| Crystal | Case | Theory | Remark | IR band intensity per simulation cell (electric field along the surface normal) [km/mol] |
|---|---|---|---|---|
| amorphous SiO2 with a surface OH density of 4.1 nm⁻² | band of the Si-O stretch of OH bonded to Si (mixed with the motion of the slab's own bonds; the higher in wavenumber of 2 such; 2 modes per cell) at the reacting site after the step O-H* + SiMe2(NMe2)2 → O-SiMe(NMe2)2* + CH4, in-plane cell area of 1.5 nm² | rev-vdW-DF2 | not checked against measurements; one small patch, and a learned potential made the glass; the product may have lower forms | 150 |
| 2×1 Si(001) surface (clean except at the reaction site) | band of the antisymmetric Si-H stretch of SiH2 bonded to two Si (one mode per cell) at the reacting site before the step SiH2* → Si* + H2(g) (bridging the two atoms of one dimer (Si and Si)), in-plane cell area of 2.4 nm² | DFT-PBEsol | not checked against measurements | 0.0 |
| β-Si3N4(0001) covered with NH2 (6.0 nm⁻²) and NH (6.0 nm⁻²) | band of the antisymmetric deformation of CH3 bonded to Si (2 modes per cell) at the reacting site after the step N-H* + SiMe2(NMe2)2 → N-SiMe(NMe2)2* + CH4, in-plane cell area of 1.5 nm² | DFT-PBEsol | not checked against measurements; the product may have lower forms | 2.0 |